compound  space group  system  theory  remark  result
D0a MoNi3  -  with b the longer of the a and b axes  r2SCAN  not checked against measurements  resistivity–mean free path product for transport along a, constant-λ approximation 20.3 ×10⁻¹⁶ Ω m²; product of bulk resistivity and electron mean free path for current along b, with constant mean free path 4.84 ×10⁻¹⁶ Ω m²; c-axis ρ₀λ figure of merit in the constant-mean-free-path approximation 28.9 ×10⁻¹⁶ Ω m²; direction-averaged ρ₀λ product (constant mean free path approximation) 10.3 ×10⁻¹⁶ Ω m²
Lu2Au intermetallic  Pnma  at the r2SCAN equilibrium geometry, lattice constants ordered b < a < c  LAK  -  resistivity–mean free path product for transport along a, constant-λ approximation 47.8 ×10⁻¹⁶ Ω m²; product of bulk resistivity and electron mean free path for current along b, with constant mean free path 25.4 ×10⁻¹⁶ Ω m²; c-axis ρ₀λ figure of merit in the constant-mean-free-path approximation 38.5 ×10⁻¹⁶ Ω m²; ρ_0λ from the directionally averaged conductivity in the constant-mean-free-path approximation 34.8 ×10⁻¹⁶ Ω m²
anti-NiAs-type NbN  -  r2SCAN-relaxed structure  HSE06  -  resistivity–mean free path product for transport along a, constant-λ approximation 35.0 ×10⁻¹⁶ Ω m²; c-axis ρ₀λ figure of merit in the constant-mean-free-path approximation 23.3 ×10⁻¹⁶ Ω m²; ρ_0λ from the directionally averaged conductivity in the constant-mean-free-path approximation 30.0 ×10⁻¹⁶ Ω m²
Nb5Pd4P4 (niobium palladium phosphide)  I4/m  r2SCAN-relaxed structure  r2SCAN  -  resistivity–mean free path product for transport along a, constant-λ approximation 23.9 ×10⁻¹⁶ Ω m²; c-axis ρ₀λ figure of merit in the constant-mean-free-path approximation 22.3 ×10⁻¹⁶ Ω m²; ρ_0λ from the directionally averaged conductivity in the constant-mean-free-path approximation 23.4 ×10⁻¹⁶ Ω m²
Zr3O  P6322  r2SCAN structure  PBEsol  -  resistivity–mean free path product for transport along a, constant-λ approximation 32.4 ×10⁻¹⁶ Ω m²; c-axis ρ₀λ figure of merit in the constant-mean-free-path approximation 10.4 ×10⁻¹⁶ Ω m²; ρ_0λ from the directionally averaged conductivity in the constant-mean-free-path approximation 19.0 ×10⁻¹⁶ Ω m²
Li2CuSn  F-43m  r2SCAN structure  r²SCAN + spin-orbit coupling  -  ρ₀λ product (constant mean free path approximation) 11.3 ×10⁻¹⁶ Ω m²
YRu4Sn6 intermetallic  I-42m  r2SCAN-relaxed structure  r2SCAN  -  resistivity–mean free path product for transport along a, constant-λ approximation 42.8 ×10⁻¹⁶ Ω m²; c-axis ρ₀λ figure of merit in the constant-mean-free-path approximation 34.0 ×10⁻¹⁶ Ω m²; ρ_0λ from the directionally averaged conductivity in the constant-mean-free-path approximation 39.4 ×10⁻¹⁶ Ω m²
Li9Al4 intermetallic  C2/m  relaxed using the r2SCAN functional, b the shortest axis and a the longest  HSE06  -  ρ_0λ from the directionally averaged conductivity in the constant-mean-free-path approximation 21.6 ×10⁻¹⁶ Ω m²
Y4RuCd intermetallic  F-43m  r2SCAN-relaxed structure  LAK  -  ρ₀λ product (constant mean free path approximation) 67.0 ×10⁻¹⁶ Ω m²
Hf5CuSb3 (hafnium copper antimonide)  P6_3/mcm  r2SCAN-relaxed structure  r2SCAN  -  resistivity–mean free path product for transport along a, constant-λ approximation 35.5 ×10⁻¹⁶ Ω m²; c-axis ρ₀λ figure of merit in the constant-mean-free-path approximation 12.8 ×10⁻¹⁶ Ω m²; ρ_0λ from the directionally averaged conductivity in the constant-mean-free-path approximation 22.3 ×10⁻¹⁶ Ω m²
hexagonal WC  P-6m2  r2SCAN-relaxed structure  LAK  -  resistivity–mean free path product for transport along a, constant-λ approximation 36.3 ×10⁻¹⁶ Ω m²; c-axis ρ₀λ figure of merit in the constant-mean-free-path approximation 36.8 ×10⁻¹⁶ Ω m²; ρ_0λ from the directionally averaged conductivity in the constant-mean-free-path approximation 36.5 ×10⁻¹⁶ Ω m²
SrPtSn intermetallic  Pnma  at the r2SCAN equilibrium geometry, lattice constants ordered b < a < c  PBEsol  -  resistivity–mean free path product for transport along a, constant-λ approximation 30.5 ×10⁻¹⁶ Ω m²; product of bulk resistivity and electron mean free path for current along b, with constant mean free path 19.8 ×10⁻¹⁶ Ω m²; c-axis ρ₀λ figure of merit in the constant-mean-free-path approximation 22.4 ×10⁻¹⁶ Ω m²; ρ_0λ from the directionally averaged conductivity in the constant-mean-free-path approximation 23.4 ×10⁻¹⁶ Ω m²
CaGa2Al2 intermetallic  I4/mmm  r2SCAN-relaxed structure  LAK  -  resistivity–mean free path product for transport along a, constant-λ approximation 15.5 ×10⁻¹⁶ Ω m²; c-axis ρ₀λ figure of merit in the constant-mean-free-path approximation 32.5 ×10⁻¹⁶ Ω m²; ρ_0λ from the directionally averaged conductivity in the constant-mean-free-path approximation 18.7 ×10⁻¹⁶ Ω m²
Rh2MoO6 (rhodium molybdenum oxide)  P4_2/mnm  r2SCAN-relaxed structure  r²SCAN + spin-orbit coupling  it has a gap, or nearly one, in some functional, so may be no metal  resistivity–mean free path product for transport along a, constant-λ approximation 69.1 ×10⁻¹⁶ Ω m²; c-axis ρ₀λ figure of merit in the constant-mean-free-path approximation 49.9 ×10⁻¹⁶ Ω m²; ρ_0λ from the directionally averaged conductivity in the constant-mean-free-path approximation 61.2 ×10⁻¹⁶ Ω m²
AuAl intermetallic  P2_1/m  at the r2SCAN equilibrium geometry, lattice constants ordered b < a < c  r2SCAN  -  ρ_0λ from the directionally averaged conductivity in the constant-mean-free-path approximation 13.6 ×10⁻¹⁶ Ω m²
Bi2Ta3S6 (bismuth tantalum sulfide)  P6_3/mcm  r2SCAN-relaxed structure  HSE06  -  resistivity–mean free path product for transport along a, constant-λ approximation 30.4 ×10⁻¹⁶ Ω m²; c-axis ρ₀λ figure of merit in the constant-mean-free-path approximation 52.6 ×10⁻¹⁶ Ω m²; ρ_0λ from the directionally averaged conductivity in the constant-mean-free-path approximation 35.4 ×10⁻¹⁶ Ω m²
Ca2MgPt2 intermetallic  Immm  -  RPBE  not checked against measurements  resistivity–mean free path product for transport along a, constant-λ approximation 14.0 ×10⁻¹⁶ Ω m²; product of bulk resistivity and electron mean free path for current along b, with constant mean free path 13.1 ×10⁻¹⁶ Ω m²; c-axis ρ₀λ figure of merit in the constant-mean-free-path approximation 20.5 ×10⁻¹⁶ Ω m²; direction-averaged ρ₀λ product (constant mean free path approximation) 15.3 ×10⁻¹⁶ Ω m²
B2 ScAu  -  r2SCAN-relaxed structure  LAK  the lattice has imaginary phonons at 295 K in one or more functionals  ρ₀λ product (constant mean free path approximation) 9.48 ×10⁻¹⁶ Ω m²
NaCl-type SnAs  -  r2SCAN-relaxed structure  PBEsol  -  ρ₀λ product (constant mean free path approximation) 9.45 ×10⁻¹⁶ Ω m²
Li2MgPb intermetallic  Fm-3m  r2SCAN-relaxed structure  r2SCAN  -  ρ₀λ product (constant mean free path approximation) 19.2 ×10⁻¹⁶ Ω m²
Nb2OsB2 (niobium osmium boride)  P4/mnc  r2SCAN-relaxed structure  HSE06  -  resistivity–mean free path product for transport along a, constant-λ approximation 20.5 ×10⁻¹⁶ Ω m²; c-axis ρ₀λ figure of merit in the constant-mean-free-path approximation 18.5 ×10⁻¹⁶ Ω m²; ρ_0λ from the directionally averaged conductivity in the constant-mean-free-path approximation 19.8 ×10⁻¹⁶ Ω m²
MoAl12  Im-3  r2SCAN structure  PBEsol  -  ρ₀λ product (constant mean free path approximation) 21.5 ×10⁻¹⁶ Ω m²
L12 NbIr3  -  r2SCAN-relaxed structure  HSE06  -  ρ₀λ product (constant mean free path approximation) 14.2 ×10⁻¹⁶ Ω m²
CaPd2Al3 intermetallic  P6/mmm  r2SCAN-relaxed structure  LAK  -  resistivity–mean free path product for transport along a, constant-λ approximation 22.0 ×10⁻¹⁶ Ω m²; c-axis ρ₀λ figure of merit in the constant-mean-free-path approximation 13.1 ×10⁻¹⁶ Ω m²; ρ_0λ from the directionally averaged conductivity in the constant-mean-free-path approximation 17.9 ×10⁻¹⁶ Ω m²